formula & symmetry & case & method & remark & result & observed \\
\hline
Ba4Cu3 & C2/m & - & r2SCAN meta-GGA & - & Cu–neighbour distance averaged over the 6 closest atoms 3.084 angstrom & - \\
MgLa$_3$O & Pm$\bar{3}$m & neutral magnesium-site vacancy (V$_{\mathrm{Mg}}$), 40-atom simulation cell & r2SCAN meta-GGA & - & density of states within about 0.4 eV of the Fermi energy 0.888 states/eV per atom & - \\
Sr2IrGe & Amm2 & (110) surface, 9.5 Å film & BLYP & doubtful: it includes the strain energy of another functional's geometry & surface formation energy 0.49 J/m2 & - \\
BaSr2Mg3O6 & C2 & - & HSE06 hybrid DFT & - & calculated band gap E$_g$ 4.63 eV & - \\
CrAlSe$_3$ & P2$_1$/m & - & HISS & - & calculated band gap E$_g$ 1.92 eV & - \\
Zr$_3$TaC$_2$N$_2$ & R$\bar{3}$m & - & DFT (PBEsol) & - & frequency of the lowest Γ-point optical mode (negative values denote imaginary frequencies) 115.8 1/cm & - \\
WTi$_2$VO$_8$ & Cmmm & neutral antisite tungsten on the titanium sublattice (W$_{\mathrm{Ti}}$), 24-atom simulation cell & HSE06 hybrid DFT & not the ground state & density of states within about 0.4 eV of the Fermi energy 0.136 states/eV per atom; near-E$_F$ spin polarization 70.00 %; total spin moment per cell 6 Bohr magnetons; maximum spin magnetic moment on a single atom 2.044 Bohr magnetons & - \\
AlGaS2Se & Cc & - & WC & doubtful: it includes the strain energy of another functional's geometry & enthalpy of mixing ΔH$_{mix}$ from the I41md end members Ga$_2$S$_2$Se and Al$_2$S$_2$Se 1.920 meV per atom & - \\
TaMn(110) & Pm$\bar{3}$m & film 8.6 angstroms in thickness & r2SCAN meta-GGA & - & surface formation energy 2.93 J/m2 & - \\
LaCo2 & Fd-3m & Ni substituting for Co, 1 in 16 & DFT (PBEsol) & doubtful & density of states within about 0.4 eV of the Fermi energy 1.455 states/eV per atom; total spin moment per cell 0.000 Bohr magnetons; near-E$_F$ spin polarization -1.26 % & - \\
CuAgSi$_4$P$_6$ & Cm & - & SOGGA & - & transverse acoustic velocity v$_T$ in polycrystalline form 3.609 km s⁻¹; Debye temperature from elastic constants 456.5 K & - \\
ordered GaTe$_{0.5}$Se$_{0.5}$ & - & two-dimensional (2D) nanosheet & HSE06 hybrid DFT & - & IP 5.95 eV & - \\
Sc$_4$InGeC$_2$(11$\bar{2}$0) & P$\bar{6}$m2 & film 4.9 angstroms in thickness & r2SCAN meta-GGA & - & ⟨d$_{NN}$⟩ 2.323 angstrom; vertical distance between the film's topmost and bottommost nuclei 3.145 angstrom; closest atom–atom distance 2.121 angstrom & - \\
La$_2$SnPbO$_2$ & P4mm & - & DFT (PBEsol) & - & volume per atom 23.1 Å³ per atom & - \\
ordered GaSe$_{0.5}$S$_{0.5}$ & P2/m & two-dimensional (2D) nanosheet, number of layers: 1 & r²SCAN+D4 & - & IP 6.19 eV & - \\
Al2O3 & P21/c & (010) surface, 12.0 Å film & HSE06 hybrid DFT & - & surface formation energy 1.22 J/m2 & Al2O3 (phase not stated): mean surface energy = 0.905 J/m² (face) \\